Computed values

When P21/c HfO₂ with 3.12% of the cations replaced by Sr, charge-balanced by O vacancies at 1.56% site concentration (0% biaxial strain relative to the polar phase's (111) plane, lowest-energy orientation for this phase, one Hf₃₁SrO₆₃ SQS cell) is calculated with r²SCAN+rVV10 (remark: the monoclinic phase is strongly distorted), the effective coordination of Sr atoms is 5.9, the mean bond length around Sr is 2.410 Å, the effective coordination of Hf atoms is 6.1, the mean bond length around Hf is 2.110 Å, the effective coordination of O atoms is 3.1 and the mean bond length around O is 2.115 Å.
We ran r²SCAN+rVV10 on monoclinic (P21/c) ZrO2 with Sr on 6.25% of the cation sites and compensating vacancies on 3.12% of the O sites, with the dopants filling adjacent cation planes in turn, normal to the polar phase's c axis (stress-free, Zr30Sr2O62 cell) and found that its effective coordination of Sr atoms is 4.9, its mean bond length around Sr is 2.371 Å, its effective coordination of Zr atoms is 6.7, its mean bond length around Zr is 2.142 Å, its effective coordination of O atoms is 3.4 and its mean bond length around O is 2.147 Å.